According to DFT (r2SCAN), O interstitial defect in a low-density amorphous InGaZnO<sub>4</sub> network (5.24 g cm⁻³) (at a site where it rests at charge 0 as a peroxide ion, with O bonded to Ga at 1.99 Å, In at 2.21 Å, and O bonded to Zn at 2.07 Å, In at 2.25 Å, Zn at 2.29 Å, Fermi level at the conduction band minimum, against ½O2) (remark: a learned potential made the glass; not checked against measurements, and a related check on crystals missed; one site in one model) has a formation energy (charge 0) of 0.63 eV. According to harmonic transition-state theory on rev-vdW-DF2, SiH<sub>2</sub>CH<sub>3</sub>(a) → CH<sub>3</sub>(a) + SiH<sub>2</sub>(a), NiSi(111), Ni/Si termination (remark: this method missed its lab check on barriers) has a log10 of the forward rate constant in s⁻¹ (200 °C) of 3.2, a log10 of the forward rate constant in s⁻¹ (300 °C) of 4.8, a log10 of the forward rate constant in s⁻¹ (400 °C) of 5.9 and a log10 of the backward rate constant in s⁻¹ (300 °C, per site at unit coverages) of 1.2. At the r2SCAN on HSE06 geometries level, a H–P defect pair (H<sub>i</sub>–P<sub>Si</sub>) in quartz (SiO<sub>2</sub>) in P3<sub>2</sub>21 (charge +1, spin 1/2, about C1 symmetry, nucleus: O with 1 P at 1.51 Å and 1 Si at 1.65 Å, 1.51 Å from the atom with the most spin) (remark: this charge is never the stable one; in a test radical the isotropic part was over 25% off the all-electron value) shows an isotropic ¹⁷O hyperfine coupling a of -63.1 MHz and an axial ¹⁷O hyperfine coupling b (A∥ = a + 2b) of -19.0 MHz. At the optB88-vdW//rev-vdW-DF2 level, CH<sub>2</sub>C(C)CH adsorbed on the Ru (10-11) facet (remark: the same calculation in rev-vdW-DF2 missed its lab check) shows a formation energy (against CH4(g) and H2(g)) of 3.42 eV. According to HISS, N_O in amorphous In-Ga-Zn-O (In:Ga:Zn = 1:3:2) (relative to half a molecule each of N<sub>2</sub> and O<sub>2</sub>, electron chemical potential at the CBM, O site with original nearest neighbours Ga at 1.84, 1.85 Å and Zn at 1.99 Å) (remark: a learned potential made the glass; not checked against measurements, and a related check on crystals missed; one site in one model) has a formation energy (charge +1) of 6.36 eV and a formation energy (charge -1) of 3.52 eV. At the r2SCAN+rVV10 level, a free-standing (-101) slab of monoclinic (P21/c) HfO<sub>2</sub> with 8 cation layers (p(2×1) cell, clean slab) (remark: not checked against measurements) shows an effective coordination number in cation layer 1 (counted from the surface, mean of both faces) of 5.0, an effective coordination number in cation layer 2 (counted from the surface, mean of both faces) of 6.8, an effective coordination number in cation layer 3 (counted from the surface, mean of both faces) of 6.7 and an effective coordination number in cation layer 4 (counted from the surface, mean of both faces) of 6.8. According to hybrid DFT (HSE06), La on Si's site in beta-Si3N4 in P63/m (charge -1, La relaxed off the site, like an interstitial beside a vacancy) (remark: its small supercell probably lowers the symmetry) has a distance from La to N (the 5th nearest N among the neighbors of La and of its starting site) of 4.00 Å and a stretching force constant between La and N (the 5th nearest N among the neighbors of La and of its starting site) of -0.6 eV/Å². According to HSE06 on r2SCAN+rVV10 geometries, La-doped wurtzite Al<sub>0.75</sub>Sc<sub>0.25</sub>N with La on 8.33% of cation sites ((0001)-oriented film at 0% epitaxial strain, biaxial, one Al<sub>32</sub>Sc<sub>12</sub>La<sub>4</sub>N<sub>48</sub> special quasirandom structure, uniform switching through the hexagonal layered (h-BN-type) phase) has a calculated band gap (at the transition state) of 2.54 eV. At the DFT (r2SCAN) level, an O atom (bonded to 1 In, 1 Ga and 1 Zn; 3.12 Å from the defect) at interstitial H (charge -1; as a hydroxyl; nearest metals In at 2.6 Å, In at 2.6 Å, Ga at 2.7 Å, Zn at 2.8 Å and In at 3.1 Å) in amorphous indium gallium zinc oxide with an atomic ratio of In:Ga:Zn = 3:1:2 (remark: not checked against measurements; a learned potential made the glass; it may ionize in a larger cell; metals trap two of the electrons, and in HSE06 such forms are almost never as stable as charge +1; without the cell's charged background, about 0.2 eV higher per unit of positive charge; with the core hole its sign may differ) shows an initial-state O 1s binding-energy shift (relative to its element's mean in the defect-free film) of -0.59 eV and an initial-state O 1s binding-energy shift (relative to the same atom without the defect) of -0.43 eV. At the HSE06 at r2SCAN's lattice level, a Mo–C defect pair (Mo<sub>In</sub>–C<sub>O</sub>) in bixbyite In<sub>2</sub>O<sub>3</sub> (charge +3, C1 symmetry, local vibrational mode: the highest of 2, an asymmetric O-C-Mo stretch) (remark: its lab check passed, but had no case like this) shows a harmonic wavenumber of 1396 cm-1. According to r2SCAN ΔSCF, an O atom (bonded to 4 Hf at 2.07 to 2.33 Å; 4.1 Å into the monoclinic HfO2(010) from the electrode's outer plane) in a stack of monoclinic HfO2(010) between Pt(111) electrodes (remark: atoms' shifts narrowly missed their lab check; one small model of the interface; the oxide's binding energies are probably too high) has a core-level O 1s binding energy (from the Fermi level, calibrated to one measured line) of 530.50 eV. According to DFT-LDA, wurtzite AlN with Y on 16.7% of the cation sites, with the dopants confined to every second basal plane (stress-free, Al40Y8N48 cell) (remark: the same calculation in HSE06 missed its lab check) has a calculated band gap (counting any defect levels) of 3.09 eV.